Computed values

Within r²SCAN+D3(BJ), ordered Si<sub>0.5</sub>Ge<sub>0.5</sub>S<sub>2</sub> in P2<sub>1</sub>, No. 4 is found to have an average distance from Si to its 4 nearest neighbors of 2.134 Å and an average distance from Ge to its 4 nearest neighbors of 2.225 Å.
Within r2SCAN meta-GGA, ordered ZnSi<sub>0.5</sub>Ge<sub>0.5</sub>N<sub>2</sub> in Pc, No. 7 is found to have an average distance from Si to its 4 nearest neighbors of 1.748 Å and an average distance from Ge to its 4 nearest neighbors of 1.857 Å.